Computed values

formula; space group; system; functional; remark; result
monoclinic hafnium dioxide; P21/c; Se_O, charge +3, spin 1/2, on the O site with 3 Hf at a mean 2.08 Å, about C1 symmetry, nucleus: O with 4 Hf at 2.15 to 2.32 Å, 2.94 Å from the atom with the most spin; DD-PBE0 on HSE06 geometries; this charge is never the stable one; "¹⁷O isotropic hyperfine coupling constant -3.77 MHz; ¹⁷O dipolar hyperfine coupling T (A∥ = a_iso + 2T) -2.45 MHz; ¹⁷O nuclear quadrupole coupling e²Qq/h -0.81 MHz; N↑ − N↓ in the atom's Voronoi cell 0.016 electrons"
HfZrO4 (hafnium zirconate); Pc; H_i-W_Hf complex, polar orthorhombic phase, Hf and Zr in alternate (001) planes, charge -1, spin 1, about C1 symmetry, nucleus: O with 1 W at 2.14 Å, 2 Zr at 2.14 to 2.23 Å and 1 Hf at 2.28 Å, 2.14 Å from the atom with the most spin; r2SCAN on HSE06 geometries; in a test radical the isotropic part was over 25% off the all-electron value; "¹⁷O isotropic hyperfine coupling constant -10.2 MHz; ¹⁷O dipolar hyperfine coupling T (A∥ = a_iso + 2T) 2.79 MHz"